First-principles data

bilayer of GaSe-type Ga2SSe (S-Ga-Ga-Se from the bottom) sliding from AbbA BccB to AbbA CaaC stacking, site order: bottom to top, uppercase = anion by rev-vdW-DF2 (remark: not checked against measurements) -> a (fixed at the monolayer value) 3.693 Å, change in the electrostatic potential discontinuity, top-side minus bottom-side vacuum 35.6 mV, magnitude of ΔP_2D/2 on switching (out-of-plane dipole per unit area) 0.158 pC/m
free-standing (201) slab of antipolar orthorhombic (Pbca) Hf0.5Zr0.5O2 with 8 cation layers, Miller indices referred to a 10.0 × 5.2 × 5.1 Å cell, alternating Hf and Zr planes, 6 H2O adsorbed per 75 Å² cell on each surface by one-shot HSE06 on r2SCAN+rVV10 orbitals and geometries (remark: not checked against measurements; some molecules are loosely bound and turn easily; sensitive to the arrangement of H) -> IE shift vs. bare film (from bulk E_v, avg. of both faces) 0.40 eV
Si3H8* dissociation to SiH3SiHSiH3* and H* on the Co/Si-terminated CoSi(100) surface with 13.7 preadsorbed Si atoms per nm², supercell area of 1.17 nm² by harmonic transition-state theory on RPBE//rev-vdW-DF2 (remark: the reactant is unbound in this method, so this means little) -> 200 °C forward rate constant, log10(k/s⁻¹) 7.0, 300 °C forward rate constant, log10(k/s⁻¹) 7.9, 400 °C forward rate constant, log10(k/s⁻¹) 8.6
amorphous InGaZnO_x (In/Ga/Zn molar ratio 10/1/1), In atom (bonded to 5 O; 3.15 Å from the defect) at interstitial H (charge +1; as a hydroxyl; nearest metals In at 2.4 Å, In at 2.6 Å, In at 2.7 Å, In at 2.8 Å and In at 3.1 Å) by LAK on r2SCAN geometries (remark: such values missed their lab check, which had only other elements; a learned potential made the glass) -> ¹¹⁵In quadrupolar coupling constant C_Q -156 MHz
reaction IrCp(CO)2* → Ir(CO)2* + (Cp)* on Ir(111) precovered with 1.9 (Cp) per nm², supercell area of 1.61 nm² by rev-vdW-DF2 (remark: this method missed its lab check on clean surfaces' barriers; an adsorbate's ring lies on the surface, and has nearly left its metal; the layer has a lower arrangement that the search missed) -> transition-state energy relative to the adsorbed reactant 0.60 eV
amorphous Ga-Zn oxide (Ga:Zn = 1:5), O atom (bonded to 4 Zn; 2.94 Å from the defect) at an O vacancy holding one H (charge +1; as H on metal; the missing O was bonded to 1 Ga and 2 Zn; nearest metals Zn at 1.7 Å, Zn at 1.8 Å, Ga at 2.9 Å, Zn at 3.0 Å and Zn at 3.5 Å) by r²SCAN (remark: not checked against measurements; a learned potential made the glass; without the cell's charged background, about 0.2 eV higher per unit of positive charge; with the core hole its sign may differ) -> O 1s BE shift (initial state only) vs. mean O BE of the defect-free film -0.18 eV, ΔE_B(O 1s, initial state) with respect to the same site in the defect-free cell 0.06 eV
amorphous In-Ga-Zn oxide (In:Ga:Zn = 1:4:1), Ga atom (bonded to 6 O; to 5 O without the defect; 2.53 Å from the defect) at an O vacancy holding two H (charge +2; as one H on metal and a hydroxyl; the missing O was bonded to 1 In, 1 Ga and 2 Zn; nearest metals Zn at 1.9 Å, Zn at 2.0 Å, Ga at 2.2 Å, In at 2.4 Å and Ga at 3.5 Å) by HSE06 on r2SCAN geometries (remark: such values missed their lab check; a learned potential made the glass; the structure isn't a minimum in HSE06) -> ⁷¹Ga NMR quadrupolar coupling parameter C_Q -41.3 MHz
gas-phase protolysis RhCp(CO)2 + CH3C(O)OH → Rh(CH3C(O)O)(CO)2 + CpH by transition-state theory with Eckart tunneling on ωB97M-V//ωB97X-D3(BJ) (remark: this method missed its lab check on rates; part of the path wasn't followed, so the barrier may be higher) -> log₁₀ reaction probability per collision (100 °C, high-pressure limit) -18.8, log₁₀ reaction probability per collision (200 °C, high-pressure limit) -16.2, log₁₀ reaction probability per collision (300 °C, high-pressure limit) -14.5, log₁₀ reaction probability per collision (400 °C, high-pressure limit) -13.2
substitutional Zn–V_Al pair diffusion along the Σ3 (112)[1-10] symmetric tilt grain boundary in CsCl-type IrAl by r²SCAN (remark: not checked against measurements) -> segregation energy of the defect from the IrAl lattice interior (negative = trapped at the boundary) 0.38 eV
InGaZnO4 in the amorphous phase, Ga atom (bonded to 4 O; 3.73 Å from the defect) at interstitial H (charge +1; as a hydroxyl; nearest metals Ga at 2.6 Å, In at 2.7 Å, In at 2.7 Å, Ga at 3.0 Å and Zn at 3.4 Å) by LAK on r2SCAN geometries (remark: such values missed their lab check; a learned potential made the glass; includes a lasting rearrangement of the glass) -> ⁷¹Ga NMR quadrupolar coupling parameter C_Q 20.7 MHz
cleavage of the Si–C bond in Si(OSiH3)2(OH)-CH3, a molecular model of low-k organosilicate glass, by aqueous HF + H3O⁺, reactants plus 3 explicit H2O, preformed etchant complex conc. 1 M, associative mechanism by r2SCAN-D4/SMD//B3LYP-D4 (remark: this method missed its lab check) -> ΔG of the reactant complex vs. separated reactants (25 °C) 22.8 kJ mol⁻¹, Gibbs activation energy ΔG‡ of TS1 measured from the separate reactants (3 H transfers with formation of the Si-F bond, 25 °C) 70.8 kJ mol⁻¹, Gibbs free energy of the intermediate (adduct) relative to the separated reactants at 25 °C 43.1 kJ mol⁻¹, Gibbs free energy of TS2 (Si–C bond cleavage with 2 H transfers) relative to the separated reactants at 25 °C 152.4 kJ mol⁻¹, Gibbs free energy of the product complex relative to the separated reactants at 25 °C -83.4 kJ mol⁻¹
Si(100)-(2×1), with one H on each dimer atom, Cl atom (in Cl4HMo; bonded to Mo; 5.1 Å above the adsorbate-free surface's top heavy atom) of reacted MoOCl4 (split into Cl4Mo (on H) and O (on Si)), coverage 0.85 per nm² by r2SCAN ΔSCF on r2SCAN+rVV10 geometries (remark: not checked against measurements; other products may be lower) -> ΔBE_initial(Cl 2p3/2) vs. Cl bonded to Mo in MoOCl4(g) -1.20 eV